(100)-oriented 180° domain boundary in polar orthorhombic Hf0.5Zr0.5O2, space group Pca2_1, with the tetragonal pattern kept and the polar layers shifted by half a cell, cations ordered in planes that alternate along a; PBEsol (remark: not checked against measurements; the cell's two walls may interact; the functionals may have ended in unlike forms of the wall); domain wall formation energy (DWE): 403.6 mJ/m²
HCOOH* dissociation into HCO* and OH* on Mo(110) with 2.7 preadsorbed N(CH3)2 per nm², 1.12 nm² cell; rev-vdW-DF2; stretched C-O bond length in the TS geometry (bond breaking): 1.86 Å; magnitude of the TS imaginary frequency with the slab atoms held fixed: 378 cm-1; net Bader charge of the adsorbate at the transition state: -1.15 e; zero-point energy contribution to the forward activation barrier: -0.06 eV
amorphous ZnSnO3, reaction Zn-O + H2O → Zn-OH + H-O of one molecule with one Zn-O bond, at one 2.01 Å bond picked for a low transition state, with the attacked Zn bonded to 4 O, and the leaving O to 2 Sn and 1 Zn at angles of 98° and 132° to the bond, in the product; r²SCAN+rVV10 (remark: a learned potential made the glass; other bonds change too); QTAIM charge of the attacked Zn center: 1.35 e; Bader charge on the leaving O atom: -1.30 e; net Bader charge on the reacting molecule's O: -1.32 e; atoms-in-molecules (AIM) net charge of the transferred hydrogen: 0.64 e
4H-polytype SiC(0001) with every topmost Si atom bearing one OH, ordered monolayer of the aminosilane C15H35NSi (O-H* + R-SiMe2(NMe2) → O-SiMe2R* + HNMe2, R = undecyl), 2.04 molecules per nm², 1 per cell; optB88-vdW on rev-vdW-DF2 geometries (remark: not checked against measurements; on the hexagonally stacked one of this polytype's two terraces); reaction energy per molecule relative to the uncoated surface and gas-phase molecules (negative = favorable): -1.45 eV
PtS2-supported PtSSe layer (S-Pt-Se upward) in AbC BaC registry, sites lettered from the bottom, anions in capitals, strained to a common lattice; optB86b-vdW (remark: not checked against measurements; sensitive to the choice of valence shells); energy referenced to the AbC AcB stacking order: 2.28 meV per unit cell; van der Waals gap (distance between facing atomic planes): 2.761 Å
elementary step C2H5* → CH3CH* + H* on the Al/Cu-terminated θ-CuAl2(101) surface; rev-vdW-DF2; stretched C-H bond length in the TS geometry (bond breaking): 1.91 Å; magnitude of the TS imaginary frequency with the slab atoms held fixed: 863 cm-1; net Bader charge of the adsorbate at the transition state: -1.00 e; zero-point energy contribution to the forward activation barrier: -0.16 eV
SiO2 (amorphous, OH coverage 4.1 nm⁻²), reaction O-H* + O-GaCl2* → (O)2GaCl* + HCl (later ligand exchange; following O-H* + GaCl3 → O-GaCl2* + HCl; the grafted Ga is bonded to one O and one OH of the surface), 1.45 nm² cell; RPBE//r²SCAN+rVV10 (remark: r2SCAN+rVV10 missed its lab check on barriers; one patch of a glass that a learned potential made); energy barrier: 1.32 eV
diffusion of the pair of substitutional P and a vacancy on Si sites along the coincidence interface of tetragonal MoSi2(110) with Ti-terminated TiN(111), matched at 4:9 surface cells, rotated by 0.1°, TiN strained by 0.9% and 0.6%; PBEsol (remark: the same calculation in r2SCAN missed its lab check; an idealized interface); Em along [-111]: 2.09 eV; migration energy barrier for the in-plane direction perpendicular to [-111]: 2.09 eV; minimum migration barrier over directions, relative to the bulk value: 1.26 eV; migration barrier in the easiest direction minus the bulk's, plus the segregation energy: -0.13 eV
Zn0.67Mg0.33O (wurtzite, [V_O] = 4.17% of O sites, uncompensated), stress-free, one quasi-random Zn32Mg16O46 cell, lowest unconstrained path found for polarization reversal in 48 formula units; r²SCAN+rVV10 (remark: the saddle is unconfirmed); cell volume per cation at the saddle point: 21.94 Å3; c/a (TS): 1.272; calculated bandgap (at the transition state): 1.66 eV
indium zinc oxide (amorphous, 1 In per 2 Zn), Zn atom (bonded to 4 O; 3.98 Å from the defect) at an O vacancy (charge +2; the missing O was bonded to 1 In and 3 Zn; nearest metals Zn at 2.0 Å, Zn at 2.1 Å, Zn at 2.5 Å, In at 2.8 Å and In at 2.9 Å); r2SCAN (remark: such values missed their lab check; a learned potential made the glass; includes a lasting rearrangement of the glass); ⁶⁷Zn quadrupole coupling C_Q (eQV_zz/h): 25.0 MHz; asymmetry parameter of the nuclear quadrupole interaction: 0.35
gaseous SiH3(OPh), name: (phenoxy)silane; binary-encounter-Bethe (BEB) theory on G0W0 levels//ωB97X-D3(BJ) (remark: this method missed its lab check); maximum total electron-impact ionization cross section: 19.5 Å²
HfN (Fm-3m), Y migration by the vacancy mechanism, on Hf's site, paired with a vacancy of Hf; optB86b-vdW on r²SCAN geometries (remark: not checked against measurements; activation energies built on it missed their lab check); activation energy for migration in three dimensions: 4.71 eV; energy of the highest solute–vacancy exchange transition state above the lowest-energy solute–vacancy pair: 4.32 eV